SiH3N(CH3)2* → SiH2N(CH3)2* + H* elementary reaction on Si-terminated MnP-type RhSi ((011) facet, axes b < a < c) with an Cl precoverage of 7.6 per nm², 1.58 nm² cell / RPBE//rev-vdW-DF2 (remark: the layer rearranges into a higher form than its reference, and a lower one may exist) / E_a,app (from the gas-phase reactant): 1.34 eV / coverage-induced shift of the transition-state energy from its clean-surface value, both relative to the gas phase: 1.89 eV